First-principles data

* ZrMnO<sub>3</sub> in R3c: DFT (r2SCAN) heat of formation -2.96 eV per atom
* Ba2Mn2Zn2As2Te3 in I-4m2: r2SCAN+rVV10 heat of formation -0.99 eV per atom
* AlMn<sub>2</sub>NbC<sub>2</sub> in P6<sub>3</sub>/mmc: DFT (PBEsol) heat of formation -0.31 eV per atom
* CoZrRuO6 in P312: r2SCAN+U heat of formation -2.01 eV per atom
* In<sub>4</sub>Zn<sub>2</sub>HgSe<sub>9</sub> in C2: r2SCAN+rVV10 heat of formation -0.67 eV per atom
* MnPr<sub>2</sub>TlTe<sub>5</sub> in P1: DFT (r2SCAN) heat of formation -1.16 eV per atom
* Ni3Mo2N4 in P2/m: DFT (r2SCAN) heat of formation -0.26 eV per atom
* Al<sub>3</sub>FeZnCu<sub>2</sub>Te<sub>8</sub> in Cmm2: r2SCAN+rVV10 heat of formation -0.36 eV per atom
* RuMnTiZr<sub>3</sub>O in F-43m: DFT (r2SCAN) heat of formation -1.11 eV per atom
* Th<sub>9</sub>La<sub>3</sub>Sb<sub>13</sub>Te<sub>3</sub> in R3: r2SCAN+rVV10 heat of formation -1.26 eV per atom
* Mn<sub>3</sub>BiO<sub>6</sub> in P-1: DFT (r2SCAN) heat of formation -1.85 eV per atom
* Ta7BiP in Pmmm: r2SCAN+rVV10 heat of formation -0.02 eV per atom